According to HSE06 hybrid DFT, a near-interface oxygen interstitial in HfO₂/SiO₂/strained Si₀.₇₅Ge₀.₂₅(001) (lattice-matched in plane to Si) (0.9 Å into the amorphous SiO2 from interface 1, the upper (001) face of Si0.75Ge0.25 against SiO2, bonded to 2 Si at charge 0, bonded to 2 Si at charge -2) (remark: one site in one model; one charge is only metastable; its rebonding leaves an atom further out short of a bond; the defect moves or rebonds away from this site; not converged with the cell's size; its depth differs with its charge; this method missed its lab check) has a thermodynamic charge-state transition energy (0/-2) from the valence band top of Si₀.₇₅Ge₀.₂₅ of -0.49 eV, a (0/-2) charge transition level below the CBM of Si₀.₇₅Ge₀.₂₅ of 1.40 eV, a trap energy ET − EV for the 0/-2 transition, with respect to the a-SiO₂ valence band of 3.67 eV, a thermodynamic transition level (0/-2), energy below the conduction band minimum of amorphous SiO₂ of 3.81 eV, a trap energy ET − EV for the 0/-2 transition, with respect to the a-HfO₂ valence band of 2.97 eV and a thermodynamic transition level (0/-2), energy below the conduction band minimum of amorphous HfO₂ of 2.59 eV.